Calculated properties

RuAl(110) slab with Al/Ru termination and a CH<sub>3</sub>C adsorbate layer, 1.01 nm² surface supercell
functional: rev-vdW-DF2
remark: a forced packing, past saturation; lies above a mixture of thinner and denser layers in rev-vdW-DF2
WF at 10.9 per nm²: 3.26 eV
mean net charge per adsorbate from Bader analysis, coverage 10.9 per nm²: -0.79 e

Ga-Zn-O in the amorphous phase (Ga:Zn at. ratio 5:1), Ga atom (bonded to 4 O; 2.47 Å from the defect) at an O vacancy holding one H (charge +1; as H on metal; the missing O was bonded to 3 Ga; nearest metals Ga at 1.7 Å, Ga at 2.3 Å, Ga at 2.5 Å, Ga at 2.9 Å and Ga at 3.3 Å)
functional: r2SCAN
remark: not checked against measurements; a learned potential made the glass; without the cell's charged background, about 0.2 eV higher per unit of positive charge; with the core hole its sign may differ
initial-state Ga 1s core-level binding energy shift relative to the Ga average in the defect-free film: 0.13 eV
initial-state contribution to the Ga 1s binding energy shift, referenced to the same atom with no defect present: 0.29 eV

WO<sub>3</sub> in non-crystalline form, reaction W-O + H2S → W-SH + H-O of one molecule with one W-O bond, for one representative 1.81 Å W–O bond, attacked W coordinated by 4 O, leaving O by 2 W, W–O–W angle 124°
functional: transition-state theory on r²SCAN+rVV10
remark: not checked against measurements; a learned potential made the glass; its cells are open ones, with large voids; the search is unsure in glasses with a metal; the attacked bond doesn't fully break; no tunnelling or back reaction
decadic logarithm of the rate coefficient in s⁻¹ for a molecule in the site neighbouring the bond at 400 °C: 4.1
decadic logarithm of the rate in s⁻¹, normalised per bond, with the dissolved molecules in equilibrium with 1 bar of gas at 400 °C: -0.5
decadic logarithm of the rate coefficient in s⁻¹ for a molecule in the site neighbouring the bond at 900 °C: 7.7
decadic logarithm of the rate in s⁻¹, normalised per bond, with the dissolved molecules in equilibrium with 1 bar of gas at 900 °C: 1.9

wurtzite ZnO in P63mc, Ru on Zn's site, net spin 5 μB at charge +1 and 4 μB at charge 0
functional: r2SCAN
remark: one charge would lose its carrier to a band; the carrier changes its orbital on the way; such barriers missed their lab check, and real ones can be far lower
hole capture barrier E<sub>b</sub> (classical, CCD, initial charge state q = 0): 0.14 eV

gaseous Ti(vinyl)(OMe)3, name: trimethoxo(vinyl)titanium
functional: binary-encounter-Bethe (BEB) theory on G0W0 levels//ωB97X-D3(BJ)
remark: not checked against measurements
total electron-impact ionization cross section at 70 eV: 24.0 Å²
total electron-impact ionization cross section at 100 eV: 23.7 Å²
total electron-impact ionization cross section at 200 eV: 19.3 Å²
total electron-impact ionization cross section at 500 eV: 11.6 Å²
total electron-impact ionization cross section at 1000 eV: 7.08 Å²

As dangling bond (backed by two Ga and one As) with added OH near the interface of Al2O3 on As-terminated GaAs(001), 1.2 Å from interface 2 on the GaAs side, bottom As-terminated GaAs(001) surface in contact with Al<sub>2</sub>O<sub>3</sub>
functional: HISS
remark: one site in one model; one charge is only metastable; a lower structure may be missing; the passivant also bonds to other atoms; the passivant doesn't stay bonded at the defect; the defect moves or rebonds away from this site; a nearby site is lower; a lower state of another sort isn't counted; its depth differs with its charge; the same calculation in HSE06 missed its lab check
Fermi level position above the GaAs VBM where the stable charge state changes between -1 and -2: -0.96 eV

adsorbate-free Pt(111) surface, ordered monolayer of the phosphonic acid C12H27O3P (R-PO(OH)2 → RPO3* + H2, R = dodecyl), 3.75 molecules per square nanometre, with 1 in the computational cell
functional: BEEF-vdW on rev-vdW-DF2 geometries
remark: not checked against measurements
monolayer formation energy per molecule from the uncoated substrate and the vapor (negative values favorable): -0.13 eV
Φ<sub>bare</sub>: 5.92 eV

Ir(111), with a quarter layer of O in fcc hollows (2×2), C atom (in C2H6ClSi; bonded to 3 H and Si; one of 2 alike) of reacted SiMe2Cl2 (split into C2H6ClSi (on Ir and O) and Cl (on Ir)), coverage 0.98 per nm²
functional: r²SCAN+rVV10
remark: other products may be lower
C-H bond distance: 1.09 Å
C-Si bond distance: 1.85 Å
z coordinate relative to the highest non-hydrogen atom of the slab without adsorbate: 2.5 Å